TaRu₅Al₄ [P1̄] by hybrid DFT (HSE06) → DOS near EF (about ±0.4 eV) 0.363 states/eV per atom
Au₅In [P4/mmm], Zn_Au defect (next to 9 Au and 1 In), 1 in 20 by hybrid DFT (HSE06) → DOS near EF (about ±0.4 eV) 0.264 states/eV per atom
NiCo2O4 [I41/amd], Au substituting for Ni, 1 in 4 by DFT-PBEsol → a-axis length 5.688 Å, c-axis lattice parameter 8.091 Å, ⟨d⟩ from the doped site to its 4 NNs 2.087 Å, change in cell volume per atom 3.434 %
Hf₅Mo₅Ge₆ [P321], Bi_Ge defect (next to 2 Ge, 5 Hf and 4 Mo), 1 in 12 by r2SCAN+SOC (remark: doubtful: it includes the strain energy of another functional's geometry) → substitution energy 2.6 eV
LaRuCoB₂ [I4̄m2], (100) surface, 9.4 Å film by hybrid DFT (HSE06) → DOS near EF (about ±0.2 eV) 0.263 states/eV per atom
BaOsCoO₆ [P312] by hybrid DFT (HSE06) → cell volume per atom 14 Å3/atom
SnGe8Si3 [Pm], neutral Si vacancy (site 3 of 3), 24-atom cell by hybrid DFT (HSE06) → calculated energy of the lowest unoccupied state relative to the highest occupied state 0.000 eV
BaRhZn2 [R3m] by DFT (LDA) → DOS near EF (about ±0.4 eV) 0.517 states/eV per atom
GaAl₂BAs₄ [Pmm2], neutral As_Al defect, 64-atom cell by hybrid DFT (HSE06) → calculated maximum gap around the Fermi energy 0.736 eV, net magnetic moment of the simulation cell (spin only) 0.000 μ_B, largest atomic spin magnetic moment 0.000 μ_B
dinickel germanide [P6₃/mmc], Au_Ni defect (14-fold site), 1 in 24 by MS-B86bl → DOS near EF (about ±0.4 eV) 0.557 states/eV per atom
WMo4Se10 [Cm], Br substituting for Se (site 2 of 10), 1 in 20 by rVV10 (remark: doubtful: it relaxed to a cell whose proportions differ from the given one's by over 8%) → calculated maximum gap around the Fermi energy 0.725 eV, calculated energy of the lowest unoccupied state relative to the highest occupied state 0.000 eV; vs experimental value: undoped Mo0.8W0.2Se2 (alloy, P63/mmc): smallest direct gap 1.55 eV (single crystal, 300 K, A exciton transition energy, exciton binding not added, piezoreflectance)
Mg₄IrPdGe₂ [P6̄m2], neutral V_Ge defect (next to 3 Ir), 32-atom cell, from the pure elements by hybrid DFT (HSE06) (remark: doubtful: it includes the strain energy of another functional's geometry) → defect formation energy 2.7 eV
SrCoGe₂O₆ [C2/c], (001) surface, 10.5 Å film by DFT-PBEsol → γ_surf 0.9 J/m2
A15 Mo₃Ge, Ta_Mo defect, 1 in 24 by PET-OMat-S (machine-learned potential) → substitution energy -0.2 eV
hexagonal chromium disilicide, Au_Si defect, 1 in 18 by DFT (r2SCAN) → a-axis length 4.435 Å, c-axis lattice parameter 6.318 Å, ⟨d⟩ from the doped site to its 10 NNs 2.581 Å, change in cell volume per atom 3.247 %
CoSb2O6 [P-31m], (10-11) surface, 9.4 Å film by DFT-PBEsol (remark: not the ground state) → γ_surf 0.9 J/m2